1. Ba3 Cr2 Mo1 O9 (No. 194): r2SCAN+U hole effective mass in the ab plane 5.9 mₑ
2. Co1 Er1 Ga5 (No. 123): r2SCAN Bader volume averaged over Er sites 15.0 Å3, Bader volume averaged over Co sites 13.8 Å3, Bader volume averaged over Ga sites 17.5 Å3